DFT results

compound; symmetry; theory; remark; result
Ni3Sn; P63/mmc; r2SCAN; -; bulk modulus B0 187 GPa
Fm-3m HoTe(100) on R3m GeTe(11-20); -; r²SCAN+rVV10; -; "shortest interfacial contact distance 2.85 angstrom; interface dipole potential step ΔV -1.00 eV"
W(110) on an YF3(111) substrate; -; r²SCAN+rVV10; this method failed a lab check: a work of adhesion's change between two substrates; "interfacial cleavage energy 0.900 J/m2; work of adhesion (limited to the metal's work of cohesion) 0.899 J/m2; Young contact angle θY 140 deg"
SrN2O6(100) (Pa-3)/NaMgF3(101) (Pnma) interface; -; r²SCAN+rVV10 with HSE06 band edges; -; "band offset VBM(SrN2O6) − VBM(NaMgF3) 0.858 eV; band offset CBM(SrN2O6) − CBM(NaMgF3) -2.97 eV"
RuB2(001) (Pmmn) grown on BiVO4(010) (Pbcn); -; r²SCAN+rVV10; this method failed a lab check: work of separation; work of separation (WoS) 1.38 J/m2
Cd2HgO3; C2/m, No. 12; HSE06; -; calculated Eg 1.38 eV
Fd-3m LaMg2(111) on Fm-3m Al(111); -; r²SCAN+rVV10; -; "work of separation (WoS) 1.97 J/m2; shortest interfacial contact distance 2.82 angstrom; contact potential Vc -1.00 eV"
film of HfC(100) (Fm-3m) on NdOBr(001) (P4/nmm); -; r²SCAN+rVV10 with HSE06 band edges; "this method failed a lab check: a barrier's change between two metals on one substrate; 4f levels left out"; "electron Schottky barrier 1.59 eV; hole Schottky barrier 3.90 eV"
Cmce BaSiN2(010) on Ia-3 Gd2O3(110); -; r²SCAN+rVV10; -; "work of separation (WoS) 0.861 J/m2; shortest interfacial contact distance 2.56 angstrom; interface dipole potential step ΔV -1.13 eV"
Pm-3m VRh3(111) on Fd-3m YPt2(111); -; r²SCAN+rVV10; -; "work of separation (WoS) 4.21 J/m2; shortest interfacial contact distance 2.50 angstrom; contact potential Vc 1.29 eV"
Ge(100) (Fd-3m) grown on SrSnO3(010) (Pnma); -; r²SCAN+rVV10; -; "work of separation (WoS) 1.54 J/m2; shortest interfacial contact distance 1.83 angstrom; interface dipole potential step ΔV 0.436 eV"
TiNiSn(110) (F-43m)/ZnGa2O4(110) (Fd-3m) interface; -; r²SCAN+rVV10 with HSE06 band edges; -; "band offset VBM(TiNiSn) − VBM(ZnGa2O4) 2.89 eV; band offset CBM(TiNiSn) − CBM(ZnGa2O4) -0.930 eV"
Ni3CoMn4Ge4; Pm, No. 6; r2SCAN; -; bulk modulus B0 117 GPa
AlAu deposited on ZrO2; -; r2SCAN; "a learned potential made the glass; this method failed a lab check: effective work function on HfO₂"; eWF 3.89 eV
IrSi3 deposited on HfO2; -; r2SCAN; a learned potential made the glass; "separated-electrode WF 4.72 eV; rigid work of separation 2.01 J/m2"
Ta3AlC2(0001) (P63/mmc) grown on AlGaN2(010) (Pmc21) [wurtzite (10-10)]; -; r²SCAN+rVV10; -; "shortest interfacial contact distance 2.12 angstrom; interface dipole potential step ΔV 0.629 eV"
Fm-3m Xe(100) on P42/mnm SnO2(100); -; r²SCAN+rVV10; -; "work of separation (WoS) 0.149 J/m2; shortest interfacial contact distance 3.33 angstrom; interface dipole potential step ΔV -0.222 eV"
WS2 on WSTe; -; r²SCAN+rVV10 with HSE06 band edges; this method failed a lab check: barrier for holes; band offset VBM(WSTe) − VBM(WS2) 1.18 eV
NaBr(100) (Fm-3m)/WS2(0001) (P63/mmc) interface; -; r²SCAN+rVV10 with HSE06 band edges; -; "band offset VBM(NaBr) − VBM(WS2) -1.36 eV; band offset CBM(NaBr) − CBM(WS2) 2.47 eV"
AgAuF4(100) (I4/mcm)/SnO(001) (P4/nmm) interface; -; r²SCAN+rVV10 with HSE06 band edges; -; "band offset VBM(AgAuF4) − VBM(SnO) -1.19 eV; band offset CBM(AgAuF4) − CBM(SnO) 0.867 eV"
InMoZr2; Fm-3m, No. 225; r2SCAN; -; "shear modulus μ 37 GPa; Young's modulus E 101 GPa"
TlW deposited on ZrO2; -; r²SCAN with HSE06 band edges; "a learned potential made the glass; doubtful"; hole Schottky barrier 3.83 eV
vertical SnS/HfSe3 heterostructure of monolayers; -; r²SCAN+rVV10 with HSE06 band edges; "unreliable, as it has next to no gap; this method failed a lab check: barrier for holes"; band offset VBM(HfSe3) − VBM(SnS) -0.468 eV
Cu3TaSe4(110) (P-43m) grown on Bi2MoO6(100) (Pca21); -; r²SCAN+rVV10; -; "work of separation (WoS) 0.776 J/m2; shortest interfacial contact distance 1.92 angstrom; interface dipole potential step ΔV -0.0154 eV"
Pb(111) (Fm-3m) grown on CaIn2P2(0001) (P63/mmc); -; r²SCAN+rVV10; this method failed a lab check: work of separation; work of separation (WoS) 1.43 J/m2
Fm-3m Pt(111) on C2/m SrBi2O4(100); -; r²SCAN+rVV10 with HSE06 band edges; this method failed a lab check: a barrier's change between two metals on one substrate; "electron Schottky barrier 1.67 eV; hole Schottky barrier 1.86 eV"
RuO2(100) (P42/mnm) grown on AgCoO2(0001) (P63/mmc); -; r²SCAN+rVV10; this method failed a lab check: work of separation; work of separation (WoS) 1.19 J/m2
P3121 Te(10-10) on P63/mmc MoSe2(0001), fit 2; -; r²SCAN+rVV10; -; "work of separation (WoS) 0.270 J/m2; shortest interfacial contact distance 3.42 angstrom; interface dipole potential step ΔV -0.0866 eV"
LiCl(100) (Fm-3m) grown on SrSnO3(010) (Pnma); -; r²SCAN+rVV10; -; "work of separation (WoS) 0.750 J/m2; shortest interfacial contact distance 1.83 angstrom; interface dipole potential step ΔV 2.09 eV"
Cs2O(10-14) (R-3m) grown on SiSe2(110) (Ibam); -; r²SCAN+rVV10; -; "work of separation (WoS) 0.233 J/m2; shortest interfacial contact distance 3.42 angstrom; interface dipole potential step ΔV -1.68 eV"
NbN(100) (Fm-3m) grown on WB2(10-12) (P63/mmc); -; r²SCAN+rVV10; -; "work of separation (WoS) 3.48 J/m2; shortest interfacial contact distance 2.12 angstrom; contact potential Vc -1.49 eV"
TiAl(110) (P4/mmm) grown on TiPtGe(110) (F-43m); -; r²SCAN+rVV10; -; "shortest interfacial contact distance 2.45 angstrom; interface dipole potential step ΔV -0.0965 eV"